Calculated properties

TlAg2I3 [P-4m2, tetragonal] / HSE06 / theoretical energy gap 2.71 eV
K2NaIF2 [P4/mmm] / r2SCAN / theoretical energy gap 4.86 eV
Lu3O4I [P4/mmm, tetragonal] / HSE06 / theoretical energy gap 2.73 eV
Li4BaSrTe4 [P2/m] / HSE06 with spin-orbit coupling / theoretical energy gap 2.61 eV
CdI2-type MgBr2 [P-3m1, trigonal] / HSE06 / theoretical energy gap 5.49 eV [expt.: band gap = 8.2 eV]
HgAl2Se4 [I-42m, tetragonal] / r2SCAN / theoretical energy gap 1.80 eV
Zn3Al2Te6 [C2, monoclinic] / HSEsol / theoretical energy gap 2.26 eV
monoclinic BaBiO3 [C2/m, monoclinic] / r2SCANh / theoretical energy gap 0.88 eV
Ir2S3 [Pbcn, orthorhombic], no spin / r2SCAN / theoretical energy gap 1.08 eV
Ag2CdI4 [I-4] / r2SCAN+rVV10 / theoretical energy gap 2.21 eV
Sc2Hf5O13 [P1, triclinic] / HSE06 / theoretical energy gap 6.13 eV
AgBi2O2I3 [P4/nmm, tetragonal] / HSE06 / theoretical energy gap 1.36 eV
NpRh2Sn [Fm-3m] / r2SCAN / theoretical energy gap 0.00 eV [expt.: band gap = 0 eV (a metal, no gap)]
ordered Hg2Br0.75Cl0.25 [Cm, monoclinic] / HSE06 / theoretical energy gap 1.64 eV
Lu4TaNb3O16 [P2, monoclinic] / HSE06 / theoretical energy gap 5.21 eV
Na2NiO2 [Cmc2_1, orthorhombic] / PBE / theoretical energy gap 0.83 eV
Rb2TiH6 [Fm-3m, cubic] / HSE06 / theoretical energy gap 3.57 eV
OsInGa2 [P2_1/c, monoclinic] / HSE06 / theoretical energy gap 1.00 eV
TeBr2 [P2_1/c, monoclinic] / HSE06 / theoretical energy gap 1.45 eV
Ra3In2O5Cl2 [I4/mmm], start: r²SCAN / GW (G0W0 from r2SCAN) / theoretical energy gap 2.85 eV
perovskite RbVF3 / r2SCAN / theoretical energy gap 2.76 eV
keatite (SiO2) [P4_32_12, tetragonal] / r2SCAN / theoretical energy gap 6.36 eV [expt.: SiO2 (phase not stated): band gap = 9.0 eV (300 K)]
BeTiN2 [Pnma, orthorhombic] / r2SCANh / theoretical energy gap 2.27 eV
NaLaMg7As6 [R3] / HSE06 / theoretical energy gap 1.83 eV
Sr2VTcO6 [I4/m, tetragonal] / r2SCAN+U / theoretical energy gap 0.54 eV
NbSiSe4Br4 [P-1, triclinic] / r2SCAN+rVV10 / theoretical energy gap 1.08 eV
RuGaAl [P4/nmm, tetragonal] / r2SCAN / theoretical energy gap 0.00 eV
Ba2MnS3 [C222_1, orthorhombic] / HSE06 / theoretical energy gap 3.01 eV
Nb2MoO8 [Cm, monoclinic], no spin / r2SCAN / theoretical energy gap 1.69 eV
NaScSn [Pnma, orthorhombic] / HSE06 / theoretical energy gap 0.89 eV
VOF2 [P4/nmm, tetragonal] / r2SCAN+U / theoretical energy gap 1.76 eV
NbOBr2 [C2, monoclinic] / PBE / theoretical energy gap 0.93 eV